Calculated properties

At the MACE-MPA-0 (machine-learned potential) level, In3AlO6 (R3) (-1.2% biaxial strain in the (0001) plane) shows an E(ε) − E(0) of 3.802 meV atom⁻¹ and an average in-plane stress (σxx + σyy)/2 (tensile > 0) of -4.317 GPa.